Simulation summary

breakup of adsorbed Al(N(CH₃)₂)Cl into surface-bound AlCl and N(CH₃)₂ fragments on the Al/Ni-terminated (110) face of NiAl | optB88-vdW//rev-vdW-DF2 (remark: the same calculation in rev-vdW-DF2 missed its lab check) | activation barrier from the adsorbed reactant 1.05 eV
second intermediate in the aqueous cleavage of the W-O bond of WO2(OH)-OWO2OH (a cluster model of WO3) by H2O2 (keeping its O-O bond), 3 further explicit waters, etchant at 1 mol/L, a path on which the metal first binds the new group; at this point: with the bond whole and a new group other than water on the metal | B3LYP-D4/C-PCM | W-O distance (bond to the leaving group) 2.451 Å
4H-SiC (P63mc), Br on C's site, 4H polytype, hexagonal (h) C site, charge +3, no free-carrier scattering, 1e20 defects/cm³ | HSE06 (partly with r2SCAN force constants) + T-matrix and Boltzmann transport (remark: the same calculation in r2SCAN missed its lab check on dopants that give free carriers; the defect's scattering is probably a little low; from a small supercell, whose images affect the defect strongly) | lattice thermal conductivity at 300 K (perpendicular to c) 180 W/(m K) | lattice thermal conductivity at 300 K (along c) 158 W/(m K)
aqueous-phase GaF₂(H₂O)-OGa(OH)₂(H₂O), before any attack on the bond shown by the dash, its lowest tautomer has a proton moved | B3LYP-D4/C-PCM | Ga-O distance (bond to the leaving group) 1.897 Å
H-covered Si(001)-2×1, with one Sn atom in the nearest like top site that isn't bonded to the site, reaction H* + H* → H2(g) (recombinative desorption) at neighbouring atoms of two dimers in one row (Si-H and Si-H), 2.36 nm² cell | r2SCAN+rVV10 | zero-point correction to the activation barrier -0.10 eV | zero-point correction to the reaction energy (to the separated products) -0.16 eV
gaseous SiH3(NiPr2), name: (diisopropylamino)silane (DIPAS) | binary-encounter-Bethe (BEB) theory on Hartree-Fock orbitals with an ωB97M-V threshold (remark: not checked against measurements) | electron-impact ionization rate coefficient (Maxwellian electrons, kT = 2 eV) 5.2e-16 m³/s | electron-impact ionization rate coefficient (Maxwellian electrons, kT = 3 eV) 3.9e-15 m³/s | electron-impact ionization rate coefficient (Maxwellian electrons, kT = 5 eV) 2.6e-14 m³/s | electron-impact ionization rate coefficient (Maxwellian electrons, kT = 10 eV) 1.4e-13 m³/s
La,Ti-codoped polar orthorhombic (Pca2_1) HfO₂ with La on 12.5% and Ti on 6.25% of the cation sites and compensating vacancies on 3.12% of the O sites, zero external stress, one Hf₂₆La₄Ti₂O₆₂ SQS supercell, one domain, index 1 for the long axis and 3 for the polar axis, pointing along P relative to fluorite | HSE (remark: not checked against measurements; the polar phase is strongly distorted; functionals disagree widely) | piezoelectric constant e33 -1.08 C/m²
gas-phase reaction CH3C(CH3)C(CH3)CH3 → dmbd + H2, dmbd: 2,3-dimethylbutadiene | ωB97M-V//PBE0-D3(BJ) in PySCF (remark: this method missed its lab check on main-group barriers) | activation enthalpy at 298 K (one step) 262.4 kJ/mol
anti-NiAs-type RhB, (101̄0) single crystal, in-plane transport perpendicular to [1̄21̄0], fully diffuse surface scattering (p = 0) | r2SCAN + a Boltzmann size-effect model (remark: not checked against measurements; its bulk resistivity comes from a calculation that missed its lab check) | thin-film resistivity at 295 K (5 nm thick) 14.0 μΩ cm | thin-film resistivity at 295 K (10 nm thick) 10.2 μΩ cm | thin-film resistivity at 295 K (20 nm thick) 8.05 μΩ cm
monoclinic P21/c ZrO₂ doped with 18.8% Ge on the cation sites, zero external stress, random alloy modelled by one Zr₂₆Ge₆O₆₄ SQS | r2SCAN+rVV10 (remark: not checked against measurements; the monoclinic phase is strongly distorted) | mean optical permittivity 4.76
a free-standing (001) film of 6 cation layers cut from monoclinic (P21/c) HfO2, with 1 × (O replaced by NH) on each face per 26 Å² cell | HSE06 on r2SCAN+rVV10 geometries (remark: this method missed its lab check; sensitive to the arrangement of H; the k-mesh can miss a band edge) | ionisation energy (from the bulk band edge, mean of both faces) 7.46 eV
ion-pair production in the gas phase (e + ZnF(NH₂) → Zn(NH₂)⁺ + F⁻ + e) | B2GP-PLYP-D3(BJ)//ωB97X-D3(BJ) (remark: not checked against measurements) | thermochemical threshold energy at 0 K 9.97 eV